Calculated properties

Within optB88-vdW//rev-vdW-DF2, Co(acac)3 adsorbed on Co/Si-terminated CoSi(100) precovered with 15.4 Si per nm² (1.56 nm² cell, acac: acetylacetonate) (remark: the same calculation in rev-vdW-DF2 missed its lab check on clean surfaces; the surface itself rearranges; the layer is metastable) is found to have an adsorption energy, with more negative values meaning stronger binding of -1.23 eV and an adsorption energy penalty vs. the clean surface (positive = weaker binding) of 1.08 eV.

Within detailed balance with unit sticking on RPBE//rev-vdW-DF2, N₂ adsorbed on the Ir (211) facet (remark: the same calculation in rev-vdW-DF2 missed its lab check on binding energies) is found to have a log10 of the rate constant for desorption in s⁻¹ at 200 °C of 9.3, a log10 of the rate constant for desorption in s⁻¹ at 300 °C of 10.2 and a log10 of the rate constant for desorption in s⁻¹ at 400 °C of 10.9.

Within RPBE//rev-vdW-DF2, the elementary step CH₂CH* → CH₂C* + H* at the Al/Sc-terminated (111) surface of Al₃Sc is found to have an activation energy from the adsorbed reactant of 0.95 eV.

the gas-phase dissociation Al(MeCp)Me2⁻ (rearranged) → AlMe2⁻ + MeCp was studied in ωB97M-V//ωB97X-D3(BJ) (remark: not checked against measurements; the ion is at best metastable), where its ΔE of dissociation at 0 K equals 2.36 eV.

Within ωB97M-V//ωB97X-D3(BJ), the gas-phase ion-pair formation e⁻ + GeCl(OEt) → GeCl⁻ + OEt⁺ (rearranged) + e⁻ (remark: not checked against measurements) is found to have a reaction threshold energy from thermochemistry at 0 K of 8.92 eV.

A hafnium dopant on an yttrium site in rhombohedral YOF was studied in DD-RSH-CAM (remark: spin-orbit coupling matters here, and is left out; less sure for a partly filled d or f shell; a charge may not be stable; the carriers may be the host's own; the host's gap may be too wide; this method missed its lab check), where its (0/-) defect level above the top of the valence band equals 7.37 eV and its (0/-) defect level below the bottom of the conduction band equals 1.16 eV.

Within r2SCAN+rVV10//rev-vdW-DF2, an ethylcyclopentadienyl (EtCp) adlayer on Rh(211) (cell cross-section 1.78 nm^2) (remark: not checked against measurements; at best metastable in rev-vdW-DF2; a forced packing, past saturation; the slab's lower magnetic state isn't used) is found to have an average formation energy per adsorbate at a coverage of 4.5 nm⁻², relative to gas-phase CH₄ and H₂ of 6.91 eV.

Within ωB97M-V/SMD//B3LYP-D4, the aqueous cleavage of the Ge-F bond of Ge(OH)3-F by H2O2 (keeping its O-O bond) (with 3 extra explicit water molecules and 1 M etchant, via an associative route) (remark: this method missed its lab check) is found to have a gas-phase electronic contribution to the activation free energy at 25 °C of -29.7 kJ mol⁻¹, a solvation contribution to the Gibbs free energy of activation (implicit solvent, 25 °C) of 24.8 kJ mol⁻¹, a zero-point component ΔE_ZPE of the Gibbs activation energy at 25 °C of 1.4 kJ mol⁻¹, a thermal enthalpy part of the Gibbs energy barrier at 25 °C of -3.4 kJ mol⁻¹ and an entropic component of the activation free energy (−TΔS, 25 °C) of 58.6 kJ mol⁻¹.

Within HSE06, Mn on Si's site in 4H-SiC [P63mc] (4H polytype, charge 0, spin 3/2, on the hexagonal site of Si, about C3v symmetry, nucleus: Si with 4 C at 1.85 to 1.89 Å, 3.09 Å from the atom with the most spin, mean of 3 alike) (remark: may be spin-contaminated) is found to have a ∫(ρ↑ − ρ↓) dV over the atom's Voronoi cell of 0.012 electrons, a s-orbital spin population in the atom's PAW sphere of 0.001 electrons, a l = 1 component of the spin population in the atom's PAW sphere of 0.002 electrons and a d-projected spin magnetization within the atom's PAW sphere of 0.003 electrons.

non-polar orthorhombic (Pbcn) HfO2 with Sn on 3.12% of the cation sites and uncompensated vacancies on 3.12% of the O sites (stress-free, one quasi-random Hf31SnO62 cell) was studied in PBEsol (remark: not checked against measurements), where its ΔE relative to the polar Pca2_1 phase equals 61.8 meV per formula unit.

Within one-shot HSE06 on r2SCAN+rVV10 orbitals and geometries, a free-standing (110) slab of polar orthorhombic (Pca21) HfO₂ with 8 cation layers (polarization along c, NH₃ adsorbed on both sides, 3 per side per 36 Å² surface cell) (remark: this method missed its lab check; some molecules are loosely bound and turn easily; sensitive to the arrangement of H; the k-mesh can miss a band edge) is found to have an E_vac − E_VBM(bulk) averaged over both surfaces of 6.19 eV.

a 5-layer stack of BN in Ab Bc Ca Ab Ba stacking (sites lettered from the bottom, anions in capitals) was studied in rev-vdW-DF2 (remark: not checked against measurements), where its interlayer spacing between layers 1 and 2 from the bottom (nearest atomic planes) equals 3.272 angstrom, its interlayer spacing between layers 2 and 3 from the bottom (nearest atomic planes) equals 3.261 angstrom, its interlayer spacing between layers 3 and 4 from the bottom (nearest atomic planes) equals 3.262 angstrom and its interlayer spacing between layers 4 and 5 from the bottom (nearest atomic planes) equals 3.289 angstrom.

An In atom (bonded to 5 O; 3.81 Å from the defect) at an O vacancy (charge +2; the missing O was bonded to 2 In, 1 Ga and 1 Zn; nearest metals Zn at 2.1 Å, In at 2.4 Å, Ga at 2.5 Å, In at 2.7 Å and Zn at 3.3 Å) in amorphous InGaZnO_x (In/Ga/Zn molar ratio 3/1/1) was studied in LAK on r2SCAN geometries (remark: such values missed their lab check, which had only other elements; a learned potential made the glass; includes a lasting rearrangement of the glass), where its indium-115 quadrupolar coupling C_Q equals 149 MHz.

Within ωB97M-V//ωB97X-D3(BJ), the gas-phase dissociation ScCl2(NHMe)⁻ → ScCl(NHMe)⁻ + Cl (remark: not checked against measurements) is found to have a ΔE of dissociation at 0 K of 5.45 eV.

Within r2SCAN-D4//ωB97X-D3(BJ), the gas-phase dissociative electron attachment e⁻ + TiCp(NMe2) → Ti(NMe2) + Cp⁻ (remark: not checked against measurements; a ground state's spin is unsure) is found to have a reaction threshold energy from thermochemistry at 0 K of 2.51 eV.

Niobium at a substitutional site in diamond (C) (charge state +1, off-center Nb, free-carrier scattering neglected, defect concentration 1×10²⁰ cm⁻³, 300 K, RTA) was studied in HSE06 (partly with r2SCAN force constants) + T-matrix and Boltzmann transport (remark: the same calculation in r2SCAN missed its lab check on dopants that give free carriers; from a small supercell, whose images affect the defect strongly), where its frequency below which phonons carry 50% of the heat equals 5.0 THz and its MFP at the 50% point of the phonon thermal conductivity accumulation function equals 590 nm.

Within PBE0-D3(BJ), the gas-phase reaction SiH3CH2CHCH2 → CH2CCH2 + SiH4 (remark: not checked against measurements) is found to have a molar enthalpy of reaction at 298 K of 164.9 kJ mol⁻¹ and an entropy of reaction at 298 K and 1 bar of 124 J/(mol K).

Within ωB97M-V/C-PCM//B3LYP-D4, the cleavage of the Si–O bond of SiH₃-OH by HF in the presence of H₃O⁺ in water (associative route in 1 M pre-associated etchant with 3 extra explicit solvent waters) (remark: this method missed its lab check) is found to have a G_rel of the reactant complex (RC) at 25 °C, with the infinitely separated reactants set to zero of 23.7 kJ mol⁻¹, a ΔG_TS1 vs. isolated reactants (Si–F bond making plus 3 H transfers, T = 25 °C) of 47.2 kJ mol⁻¹, a G_rel of the intermediate (adduct, 25 °C, separated reactants as reference) of 7.1 kJ mol⁻¹, a free energy of the second transition state (Si–O bond breaking and hydrogen transfer) with respect to the isolated reactants at 25 °C of 5.2 kJ mol⁻¹ and a ΔG of the product complex vs. separated reactants (25 °C) of -3.8 kJ mol⁻¹.

A Si atom (bonded to O and 3 C) of intact adsorbed SiMe3(OEt) on clean (0001) surface of ruthenium (surface coverage 0.99 nm⁻²) was studied in r2SCAN ΔSCF on r2SCAN+rVV10 geometries (remark: not checked against measurements; at best metastable, as a reacted form is lower), where its initial-state part of the Si 2p3/2 shift (relative to Si bonded to O and 3 C in gaseous SiMe3(OEt), after adding the adsorbate-free surface's work function) equals 1.93 eV.

Within RPBE//rev-vdW-DF2, adsorbed SiHCl₃ on Si-terminated NiSi₂(111) (remark: the same calculation in rev-vdW-DF2 missed its lab check) is found to have an adsorption energy, with more negative values meaning stronger binding of 0.23 eV and a ΔEf (vs. HCl(g), SiH₄(g), H₂(g)) of -1.91 eV.

Within transition-state theory on rev-vdW-DF2//r2SCAN+rVV10, H2 adsorbed on amorphous SiO2 with 4.1 OH per nm², carrying the product of O-H* + Ru(C6H6)(chd) → O-Ru(C6H6)(chd·H)* (1.45 nm² cell, gas at 10 Pa) (remark: not checked against measurements; one patch of a glass that a learned potential made; the precursor's own reaction is doubtful; the reference surface relaxed to a lower form; the slab has a lower form) is found to have a log10 θeq of the intact molecule at 250 °C, neglecting reactions of -8.3.

Y:ZrO₂, tetragonal P42/nmc, 6.25% cation-site substitution with 1.56% compensating and 3.12% additional uncompensated O-site vacancies (unstressed, disorder represented by a single Zr₃₀Y₂O₆₁ quasirandom cell) was studied in PBEsol (remark: the same calculation in r2SCAN+rVV10 missed its lab check), where its ΔE relative to the polar Pca2_1 phase equals -13.9 meV per formula unit.

the gas-phase ligand exchange Nb((CH3)3CN)(N(CH3)2)3 + Al(CH3)3 → Nb((CH3)3CN)(N(CH3)2)2(CH3) + Al(N(CH3)2)(CH3)2 was studied in PW6B95-D3(BJ)//ωB97X-D3(BJ) (remark: not checked against measurements), where its enthalpy change from reactants to products at 298 K equals 1.1 kJ mol⁻¹.

the gas-phase dissociation BCl2(SMe)⁺ → BCl(SMe)⁺ + Cl was studied in ωB97M-V//ωB97X-D3(BJ) (remark: not checked against measurements), where its ΔE of dissociation at 0 K equals 2.33 eV.

gaseous GaI2⁻ (anion of: gallium diiodide) was studied in ωB97M-V//ωB97X-D3(BJ), where its ground-state spin multiplicity (2S + 1) equals 1.

a single Zn-for-Ta substitution 0.8 Å under the terminating Si plane of TaSi₂(10-12) (optimized geometry has Zn off its nominal site) was studied in rev-vdW-DF2 (remark: this method missed its lab check on pure metals), where its substitution energy of Zn for Ta relative to bulk Zn and bulk Ta equals 1.62 eV and its energy of segregation from the corresponding site 4.2 Å deep to this site (negative if favorable) equals -2.02 eV.

a 2-atom W cluster on Si(111), with one H on each top Si atom (lowest form found, including any reaction with the surface) was studied in HSE06+D3(BJ)//r2SCAN+rVV10 (remark: the same calculation in r2SCAN+rVV10 missed its lab check; it reacts with the surface, and a lower structure may well be missing), where its −E_form per atom of the adsorbed cluster, relative to isolated adatoms (positive = stable) equals 0.13 eV and its Eb/n relative to isolated gas-phase atoms (positive = bound) equals 4.74 eV.

Within B3LYP-D4/C-PCM with 12 explicit outer waters, [MoCl(OH)₅]2− in water (spin-1 octahedral complex) is found to have a mean distance from molybdenum to the coordinated chlorine atoms of 2.549 angstrom, a d_avg(Mo–OH) of 2.024 angstrom, a hydrogen-bond number NHB (donor: solute, acceptor: outer waters) of 4 and a number of HOH···solute hydrogen bonds from the outer waters of 11.

An interstitial aluminum atom in zinc-blende InP [F-43m] (+3 charge state, excluding phonon scattering by free carriers) was studied in HSE06 (partly with r2SCAN force constants) + T-matrix and Boltzmann transport (remark: the same calculation in r2SCAN missed its lab check on dopants that give free carriers; the defect's scattering is probably a little low), where its critical defect density nc for a 10% loss of lattice thermal conductivity (LTC) at room temperature equals 2e+18 cm^-3 and its critical defect density nc for a 50% loss of lattice thermal conductivity (LTC) at room temperature equals 3.1e+19 cm^-3.

The reaction NH2(surface) + HBr(g) → Br(surface) + NH3(g) on β-Si3N4(0001) with 6.0 NH2 and 6.0 NH per nm², after replacing 4.0 NH2 per nm² by Br (1.50 nm² cell) was studied in rev-vdW-DF2//r2SCAN+rVV10 (remark: not checked against measurements), where its mean energy of reaction for building up this coverage from zero equals -0.34 eV and its mean differential reaction energy over the coverage step from 2.0 per nm² to this coverage equals -0.27 eV.

Migration of the hydrogen interstitial in zinc-blende GaAs [F-43m] (path: the lowest for long-range travel, charge +1) was studied in PBEsol, where its migration energy ΔEm equals 0.49 eV.

Within r2SCAN+rVV10, a shorted capacitor of wurtzite AlN (0001) between Pt(110) electrodes (8 cation planes thick, fcc Pt strained to fit the film, abrupt single-domain model) (remark: not checked against measurements; an electrode reconstructed) is found to have an out-of-plane polarisation at the film centre normalised to the bulk value of 100 %.